Computed values

We ran r2SCAN+rVV10 on N_O at the 180° domain wall on (100) in polar orthorhombic HfO2 (space group Pca2_1) (with the tetragonal pattern kept and the polar layers in register, charge -1, defect at (0.25, 0.25, 0.25) of the non-polar parent's cell, 4-fold O site, one defect per 51 Å² of wall) and found that its distance from N to its nearest bonded neighbor at the lowest-energy domain-wall site is 2.06 Å, its QTAIM (Bader) net charge of N at its lowest-energy position at the domain wall is -1.75 e, its shortest N bond length in the preferred domain is 2.07 Å and its Bader partial charge of the nitrogen atom in its preferred domain is -1.74 e.